Calculated properties

tetragonal Al4Zn3MgCa2 (P-4m2, No. 115) by DFT (r2SCAN) => computed bandgap energy 0.00 eV
CmFePO (P4/nmm) by hybrid DFT (HSE06) => computed bandgap energy 0.97 eV
monoclinic PuPa2Ca3N6 (C2/m, No. 12) by hybrid DFT (HSE06) => computed bandgap energy 0.00 eV
BaCaRh2N2 (P-4m2) by DFT (r2SCAN) => computed bandgap energy 0.00 eV
monoclinic C19H13Br2N3O2 (C2/c, No. 15) by hybrid DFT (HSE06) => computed bandgap energy 3.50 eV
monoclinic Al2SrH8 (C2/m, No. 12) by DFT (r2SCAN) => computed bandgap energy 4.00 eV
orthorhombic Rb3OCl (Pnma, No. 62) by hybrid DFT (HSE06) => computed bandgap energy 2.65 eV
hexagonal KSrBe2B2O6F (P63/m, No. 176) by hybrid DFT (HSE06) => computed bandgap energy 6.74 eV
Na3Y2US6 (C2/m) by hybrid DFT (HSE06) => computed bandgap energy 1.19 eV
tetragonal Sn2CuZr (P4/nmm, No. 129) by DFT (r2SCAN) => computed bandgap energy 0.00 eV
tetragonal AlCuPd2 (I4/mmm, No. 139) by DFT (r2SCAN) => computed bandgap energy 0.00 eV
orthorhombic In4CoY (Pmma, No. 51) by DFT (r2SCAN) => computed bandgap energy 0.00 eV